the reaction SiBrCl2* → SiCl2* + Br* on Si-terminated HfSi(210) (axes b < c < a) by harmonic transition-state theory on r2SCAN+rVV10//rev-vdW-DF2 (remark: the same calculation in rev-vdW-DF2 missed its lab check on barriers) → log10 of the forward rate constant in s⁻¹ at 200 °C 11.8, log10 of the forward rate constant in s⁻¹ at 300 °C 11.9, log10 of the forward rate constant in s⁻¹ at 400 °C 12.0, log10 of the backward rate constant in site⁻¹ s⁻¹ at 300 °C and unit coverages 9.3
the reaction Ir(MeCp)(cod)* → Ir(cyclo[C(CH2)CHCHCHCH])(cod)* + H* on Ir(211), cod: 1,5-cyclooctadiene by harmonic transition-state theory on rev-vdW-DF2 (remark: this method missed its lab check on barriers; an adsorbate's ring lies on the surface, and has nearly left its metal) → log10 of the forward rate constant in s⁻¹ at 200 °C 8.8, log10 of the forward rate constant in s⁻¹ at 300 °C 9.5, log10 of the forward rate constant in s⁻¹ at 400 °C 10.0, log10 of the backward rate constant in site⁻¹ s⁻¹ at 300 °C and unit coverages 0.1